According to DFT-r2SCAN, the (001) facet of LaYGe3 (space group No. 63) (8.0 Å film) (remark: doubtful) has a N(E) within ~0.2 eV of EF of 0.450 states/eV per atom. At the DFT-HSE06 level, Ba2AuSb (space group No. 123) shows a K0 of 32 GPa. According to rVV10, CaGe3S4 (space group No. 6) has a formation energy of -0.9 eV/atom. According to DFT-r2SCAN, a neutral Ba vacancy (4-fold site) in Ba3Ga2 (space group P4/mbm) (30-atom cell) has an average outward displacement of the defect's nearest neighbors of 0.126 Å and a largest host-atom relaxation distance of 0.294 Å.